First-principles data

Within PBEsol, Ag$_2$CsCl$_2$Br [P2$_1$/m] is found to have a compression modulus of 9 GPa.
AgAl$_3$ [Pm-3m] was studied in PBE, where its compression modulus equals 82 GPa.
Within MACE-MPA-0 (machine-learned potential), Li10PNCl4 [Pm] is found to have a compression modulus of 29 GPa.
ordered Sn$_{0.5625}$Si$_{0.4375}$ [Cmm2] was studied in PET-OMAD-S (machine-learned potential), where its compression modulus equals 55 GPa.
CdZnSSe [P3m1] was studied in PBE, where its compression modulus equals 52 GPa.
Within PET-OMat-S (machine-learned potential), In$_4$Sb$_2$AsP [P-42m] is found to have a compression modulus of 43 GPa.
Within MACE-MPA-0 (machine-learned potential), Al$_4$Ga$_4$P$_7$As [P3m1] is found to have a compression modulus of 86 GPa.
ZnHgCd$_3$Te$_5$ [R3m] was studied in Stillinger-Weber (force field), where its compression modulus equals 45 GPa.
Within PET-OMat-S (machine-learned potential), CoAl$_3$ [Pm-3m] is found to have a compression modulus of 132 GPa.
Within PBEsol, GaB3Sb4 [P-43m] is found to have a compression modulus of 87 GPa.
MoSeTe [R3m] was studied in PBE+D3(BJ), where its compression modulus equals 53 GPa.
Mo$_2$WNb [Cmmm] was studied in PET-OMat-S (machine-learned potential), where its compression modulus equals 241 GPa.
Within PBE, purple plague (AuAl2) [Fm-3m] is found to have a compression modulus of 105 GPa.
Within PET-OMat-S (machine-learned potential), CoNiAs2 [Pmma] is found to have a compression modulus of 142 GPa.
Within PET-OMat-S (machine-learned potential), ordered AlAs$_{0.75}$P$_{0.25}$ [Cm] is found to have a compression modulus of 69 GPa.
W$_3$Ta$_3$C$_5$ [Cm] was studied in PET-OMAD-S (machine-learned potential), where its compression modulus equals 326 GPa.
Mg2CdHg3Te6 [C2] was studied in PET-MAD-S 1.6+D3(BJ) (machine-learned potential), where its compression modulus equals 40 GPa.
HfZrO4 [C2/m] was studied in PBE, where its compression modulus equals 176 GPa.
Mg6SiSnGe [Imm2] was studied in PET-OMAD-S (machine-learned potential), where its compression modulus equals 47 GPa.
Within PBEsol, Fe$_2$TeSO$_8$F$_2$ [C2] (remark: not the ground state) is found to have a compression modulus of 43 GPa.
W$_2$Ti$_3$Si$_3$ [P6$_3$/mcm] was studied in PET-MAD-S 1.6 (machine-learned potential), where its compression modulus equals 183 GPa.
Within WC, HfTi2SiO8 [Pm] is found to have a compression modulus of 237 GPa.
Within LDA, PbSn4Se5 [I4/mmm] is found to have a compression modulus of 60 GPa.
In experiments on InP (F-43m), the bulk modulus is 71 GPa (cubic). Within GFN1-xTB (tight binding), zinc-blende indium monophosphide is found to have a compression modulus of 68 GPa.